DFT results

- free pair of neutral silicon and lutetium atoms, lowest electronic state found, head-on collision, vs. center-of-mass energy: scalar-relativistic r²SCAN (remark: not checked against measurements) r_min at 1 eV 1.873 angstrom, r_min at 3 eV 1.755 angstrom, r_min at 10 eV 1.544 angstrom, r_min at 30 eV 1.303 angstrom, r_min at 100 eV 1.034 angstrom, r_min at 300 eV 0.786 angstrom
- zinc-blende ZnSe (F-43m), interstitial N, with the pure elements as reservoirs: HSE06 (remark: a lower state may be missing; not checked against measurements) E_form (EF at midgap) 4.04 eV, equilibrium charge state for a mid-gap Fermi level 0.00 e, formation energy E_f of the defect with charge +1 for a Fermi level at the top of the valence band 3.39 eV, formation energy E_f of the defect with charge 0 for a Fermi level at the top of the valence band 4.04 eV, formation energy E_f of the defect with charge -1 for a Fermi level at the top of the valence band 5.90 eV